{"compound": "PbSnS₃", "space_group": "Pnma", "method": "r2SCAN+rVV10", "bulk modulus B [GPa]": 36}
{"compound": "Zr2TiFe3Si3", "space_group": "Ima2", "method": "r2SCAN", "bulk modulus B [GPa]": 146}
{"compound": "Ba₂HgBi₂", "space_group": "Ibam", "method": "r2SCAN+rVV10", "bulk modulus B [GPa]": 32}
{"compound": "κ-Co3AlC", "space_group": "Pm-3m", "method": "r2SCAN", "bulk modulus B [GPa]": 224}
{"compound": "beta′-NdMg₇", "space_group": "Pmmn", "method": "PBE", "bulk modulus B [GPa]": 37}
{"compound": "NaMo₂O₄", "space_group": "P-1", "method": "r2SCAN+rVV10", "bulk modulus B [GPa]": 109}
{"compound": "Zr₄Zn₃Ga₁₁", "space_group": "Pmmm", "method": "PBE", "bulk modulus B [GPa]": 91}
{"compound": "Ra2VSi2O7Br", "space_group": "P4bm", "method": "r2SCAN+U", "bulk modulus B [GPa]": 96}
{"compound": "La₂Au₂ZnSn", "space_group": "Pmc2₁", "method": "r2SCAN", "bulk modulus B [GPa]": 72}
{"compound": "Re₂BeSi₃", "space_group": "I4/mmm", "method": "r2SCAN", "bulk modulus B [GPa]": 251}
{"compound": "LiNbO3", "space_group": "P21/m", "experimental value": "LiNbO3 (R3c): bulk modulus 112 GPa", "method": "r2SCAN+rVV10", "bulk modulus B [GPa]": 107}
{"compound": "NbAlB", "space_group": "Cmcm", "method": "PBE", "bulk modulus B [GPa]": 180}
{"compound": "PbMgMn₂O₆", "space_group": "R-3", "method": "r2SCAN+rVV10", "bulk modulus B [GPa]": 60}
{"compound": "BeFe₂(TeO₃)₄", "space_group": "I-42d", "method": "r2SCAN+U", "bulk modulus B [GPa]": 33}
{"compound": "Li2PtSi", "space_group": "F-43m", "method": "r2SCAN", "bulk modulus B [GPa]": 110}
{"compound": "KZnBi", "space_group": "P6₃/mmc", "method": "r2SCAN", "bulk modulus B [GPa]": 24}
{"compound": "TaCoIr₆", "space_group": "Fm-3m", "method": "r2SCAN", "bulk modulus B [GPa]": 330}
{"compound": "KGaMo₂O₈", "space_group": "P-3m1", "method": "r2SCAN", "bulk modulus B [GPa]": 42}
{"compound": "RbNbO₃", "space_group": "I-43m", "method": "r2SCAN+rVV10", "bulk modulus B [GPa]": 110}
{"compound": "ZrFe₂P₂", "space_group": "Pnma", "method": "r2SCAN", "bulk modulus B [GPa]": 222}
{"compound": "Zn₂PdO₃", "space_group": "P2/m", "method": "r2SCAN", "bulk modulus B [GPa]": 108}
{"compound": "UNF₂", "space_group": "Cmcm", "method": "r2SCAN+rVV10", "bulk modulus B [GPa]": 98}
{"compound": "NbSiN₃", "space_group": "P3m1", "method": "r2SCAN+rVV10", "bulk modulus B [GPa]": 105}
{"compound": "Eu₃Lu₄O₉", "space_group": "C2/m", "method": "r2SCAN", "bulk modulus B [GPa]": 134}